At the DFT (r2SCAN) level, LaIrIn2 (Cmcm) shows a formation energy of -0.7 eV/atom. According to hybrid DFT (HSE06), Cu$_2$MgS$_2$Se$_2$Si (Pmn2$_1$) has a formation energy of -0.8 eV/atom. At the HSEsol level, InPS$_4$ (I-4) shows a formation energy of -0.5 eV/atom. According to r2SCAN+rVV10, As$_7$Ge$_4$InRb$_2$ (Cm) (no spin) has a formation energy of -0.3 eV/atom. According to HSEsol, Cd$_2$HgMgSe$_4$ (I-42m) has a formation energy of -0.8 eV/atom. At the r2SCANh level, SrLa2Bi2Mg3O12 (P1) shows a formation energy of -2.5 eV/atom. According to r2SCAN+rVV10, CdCl$_6$Mn$_2$ (P-31m) has a formation energy of -1.6 eV/atom. According to hybrid DFT (HSE06), Al$_3$N$_4$Sc (Cm) has a formation energy of -1.5 eV/atom. At the r2SCAN+U level, Ca2BiVO6 (Cmc21) shows a formation energy of -2.7 eV/atom. At the DFT (r2SCAN) level, O$_7$Sb$_2$Sr$_2$ (Imma) shows a formation energy of -2.3 eV/atom. At the r2SCAN+rVV10 level, AuOSc$_3$ (I4/mcm) shows a formation energy of -1.8 eV/atom. At the r2SCANh level, m-HfO$_2$ shows a formation energy of -3.8 eV/atom. Experimentally, it has a formation enthalpy of -1144.7 kJ/mol (monoclinic, 298 K). According to r2SCAN+rVV10, Al4BiAs3 (P-43m) has a formation energy of -0.4 eV/atom. At the r2SCAN+rVV10 level, AlGe$_3$Ti$_2$ (Amm2) shows a formation energy of -0.5 eV/atom. At the DFT (r2SCAN) level, Ag$_2$F$_6$Ni (P2$_1$/c) shows a formation energy of -1.6 eV/atom. At the DFT (r2SCAN) level, rammelsbergite (As$_2$Ni) (Pnnm) shows a formation energy of -0.3 eV/atom. At the r2SCAN+U level, Cu$_2$NiO$_3$ (Pmmn) shows a formation energy of -0.9 eV/atom. According to r2SCAN+rVV10, F$_3$GeLi (R3m) has a formation energy of -2.6 eV/atom. According to DFT (r2SCAN), HoFeC$_{2}$ (Amm2, No. 38) has a formation energy of -0.3 eV/atom. At the r2SCAN+rVV10 level, RuSb (Pnma) shows a formation energy of -0.2 eV/atom. At the DFT (r2SCAN) level, ScSrTe$_4$Y (P2/m) shows a formation energy of -1.7 eV/atom. According to DFT (r2SCAN), Al$_2$S$_5$Zn$_2$ (C2) has a formation energy of -1.1 eV/atom. According to DFT (r2SCAN), PbSiTi (C2/c) has a formation energy of 0.0 eV/atom. According to r2SCANh, Al$_5$Er$_3$O$_{12}$ garnet has a formation energy of -3.6 eV/atom. At the DFT (r2SCAN) level, Y4Se3 (Cmmm) shows a formation energy of -1.7 eV/atom. At the DFT (r2SCAN) level, GaNTi$_3$ (Cmcm) shows a formation energy of -1.2 eV/atom. According to DFT (r2SCAN), AlSi$_2$Tb (P-3m1) has a formation energy of -0.5 eV/atom. According to DFT (r2SCAN), hexagonal Sc3In (P63/mmc) has a formation energy of -0.4 eV/atom. At the DFT (r2SCAN) level, Al2Te4O11 (P21/c) shows a formation energy of -1.7 eV/atom. According to DFT (r2SCAN), MoTa$_2$ (I4/mmm) has a formation energy of -0.2 eV/atom. At the DFT (r2SCAN) level, O$_4$Rb$_2$Ru (Pnma) shows a formation energy of -1.5 eV/atom. According to DFT (r2SCAN), PbRhTe (P2$_1$/c) has a formation energy of -0.4 eV/atom.